[DFT (LDA)] SnGe (space group Pmma), (001) surface, 12.3 Å film, hydrogen-capped: electron affinity χ = 4.41 eV
[WC] cubic cadmium sulfide(110) (space group F-43m, #216), slab thickness = 16.5 Å: electron affinity χ = 4.41 eV [lab value: CdS (P63mc): electron affinity = 4.5 eV (n-type)]
[DFT-PBE] MgHf2N3I(110) (space group P4/mmm, #123), slab thickness = 9.0 Å: electron affinity χ = 4.66 eV
[PBE+D3(BJ)] Ga3As2Sb (space group P3m1), (11-20) surface, 8.3 Å film: electron affinity χ = 3.94 eV
[DFT (LDA)] hafnium diselenide(001) (space group P2_1/c, #14), slab thickness = 16.2 Å: electron affinity χ = 4.78 eV
[DFT-PBE] Sb3Ga3Se6Te2S, freestanding sheet (remark: doubtful): electron affinity χ = 4.27 eV
[DFT-PBEsol] wurtzite silicon carbide(10-10), 8.0 Å film with H-terminated surfaces: electron affinity χ = 2.16 eV
[DFT-r2SCAN] alpha-PtO2 (space group P-3m1), sheet, 2 layers: electron affinity χ = 5.46 eV